vdW-DF2 run on rhombohedral Ni₂CuAl₄ (112̄0) (R3m, No. 160), d_slab = 5.5 Å finished: workfunction = 4.62 eV
GAM run on tetragonal Ti₄TaN₄ (100) (I4/m, No. 87), d_slab = 13.3 Å finished: workfunction = 2.96 eV
LDA run on tetragonal YCu₄ (001) (I4/mmm, No. 139), d_slab = 4.4 Å finished: workfunction = 3.26 eV
PBEsol run on Ca4PdIn (C2/c), (100) surface, 8.5 Å film finished: workfunction = 2.53 eV